First-principles data

## rhombohedral Sb₂TeSe₂ [#166]
HSE06, with r2SCAN's spin-orbit correction results
computed bandgap of the photodiode absorber: 0.50 eV

## tetragonal SiS₂ [#132], wavelength: 248, thickness: 2000, diameter: 50, bias: 3, gap: HSE06, bands: semilocal, shift: 0.05
HSE06, with a shift set by hand results
remark: with an input set by hand
computed bandgap of the photodiode absorber: 4.26 eV

## cubic HfO2 [Fm-3m], wavelength: 213, thickness: 1200, diameter: 40, bias: 3, gap: HSE06, bands: semilocal
HSE06, with r2SCAN's spin-orbit correction results
computed bandgap of the photodiode absorber: 5.41 eV

## trigonal Na₃WSb₃Te₂O₁₈ [#143], wavelength: 248, thickness: 2000, diameter: 80, bias: 5, gap: HSE06, bands: semilocal
HSE06, with r2SCAN's spin-orbit correction results
computed bandgap of the photodiode absorber: 3.26 eV

## monoclinic CaPb₄Te₅ [#12], wavelength: 850, thickness: 600, diameter: 5, bias: 1.2, gap: HSE06, bands: hse06
HSE06, with r2SCAN's spin-orbit correction results
computed bandgap of the photodiode absorber: 0.69 eV

## rhombohedral Ru₄Te₇Se [#146], wavelength: 670, thickness: 2500, diameter: 30, bias: 5, gap: HSE06, bands: semilocal, shift: 0.13
HSE06, with r2SCAN's spin-orbit correction and a shift set by hand results
remark: with an input set by hand
computed bandgap of the photodiode absorber: 0.97 eV

## rhombohedral BaCa₄Se₅ [#166], wavelength: 355, thickness: 2000, diameter: 80, bias: 5, gap: HSE06, bands: semilocal
HSE06, with r2SCAN's spin-orbit correction results
computed bandgap of the photodiode absorber: 2.58 eV

## rhombohedral Bi₂SnS₄ [#166]
HSE06, with r2SCAN's spin-orbit correction results
computed bandgap of the photodiode absorber: 0.39 eV

## MgGeAsP [I212121], wavelength: 470, thickness: 500, diameter: 20, bias: 1.2, gap: HSE06, bands: semilocal
HSE06, with r2SCAN's spin-orbit correction results
computed bandgap of the photodiode absorber: 1.93 eV

## orthorhombic BaGe₂PN₅ [#19]
HSE06, with r2SCAN's spin-orbit correction results
computed bandgap of the photodiode absorber: 4.06 eV

## monoclinic RuAs₄ [#14], wavelength: 980, thickness: 1000, diameter: 20, bias: 1, gap: HSE06, bands: hse06
HSE06, with r2SCAN's spin-orbit correction results
computed bandgap of the photodiode absorber: 0.72 eV

## orthorhombic BaInP₂N₅ [#19], wavelength: 248, thickness: 2000, diameter: 50, bias: 3, gap: HSE06, bands: semilocal
HSE06, with r2SCAN's spin-orbit correction results
computed bandgap of the photodiode absorber: 3.77 eV

## orthorhombic ZnGaAsS [#25], wavelength: 530, thickness: 600, diameter: 10, bias: 0.5, gap: HSE06, bands: semilocal
HSE06, with r2SCAN's spin-orbit correction results
computed bandgap of the photodiode absorber: 1.68 eV

## monoclinic V₂O₅ [#12], wavelength: 248, thickness: 2000, diameter: 80, bias: 5, gap: HSE06, bands: semilocal
HSE06, without spin-orbit coupling results
computed bandgap of the photodiode absorber: 3.54 eV

## La2Sn2O7 [Fd-3m], wavelength: 193, thickness: 2000, diameter: 50, bias: 3, gap: HSE06, bands: semilocal
HSE06, with r2SCAN's spin-orbit correction results
computed bandgap of the photodiode absorber: 4.47 eV

## cubic TiSi₃₁C₃₂ [#215], wavelength: 355, thickness: 2000, diameter: 80, bias: 5, gap: HSE06, bands: semilocal
HSE06, without spin-orbit coupling results
computed bandgap of the photodiode absorber: 2.33 eV